Computed values

Calculations on Bi<sub>3</sub>O<sub>2</sub>Se<sub>3</sub> [I4/mmm] with r²SCAN+rVV10 yield a V/N of 22.6 Å³ per atom.
Calculations on AlRe<sub>3</sub>ZrSc [P6<sub>3</sub>mc] with PBEsol yield a V/N of 16.8 Å³ per atom.
With r²SCAN+rVV10, we obtain for Sn<sub>2</sub>KSb<sub>2</sub> [R-3m] a V/N of 33.2 Å³ per atom.
With r2SCAN, we obtain for ZnI<sub>2</sub> [P1] a V/N of 37.9 Å³ per atom.
With r2SCAN, we obtain for YLu<sub>3</sub>O<sub>6</sub> [R3] a V/N of 13.8 Å³ per atom.
Calculations on Ca<sub>7</sub>K<sub>2</sub> [P-3m1] with r²SCAN+rVV10 yield a V/N of 47.2 Å³ per atom.
Calculations on Cs4MgS3 [P-1] with r²SCAN+rVV10 yield a V/N of 37.0 Å³ per atom.
With r2SCAN, we obtain for VCrN<sub>2</sub> [P-6m2] a V/N of 8.4 Å³ per atom.